First-principles data

At the PBEsol on HSE06 geometries level, the Al vacancy paired with a Si substitutional on Al in AlN (charge 0, spin 1, about C1 symmetry, nucleus: N with 3 Al at 1.81 to 1.82 Å, 3.4 Å from the atom with the most spin) shows an isotropic ¹⁴N hfcc of 6.96 MHz, a ¹⁴N dipolar HFCC A_dip (A∥ = A_iso + 2A_dip) of 6.51 MHz, a CQ(¹⁴N) of 1.72 MHz and a local spin population from Voronoi analysis of 0.291 electrons.

According to HSE06, H in an interstitial position paired with the N vacancy in BN (F-43m) (charge +1, spin 1/2, about C3v symmetry, nucleus: N with 4 B at 1.54 to 1.56 Å, 2.21 Å from the atom with the most spin, mean of 3 alike) has an isotropic ¹⁴N hfcc of 4.17 MHz, a ¹⁴N dipolar HFCC A_dip (A∥ = A_iso + 2A_dip) of 0.96 MHz, a local spin population from Voronoi analysis of 0.012 electrons, an atomic s spin population ρs (PAW sphere) of 0.001 electrons and a p-projected spin magnetization within the atom's PAW sphere of 0.007 electrons.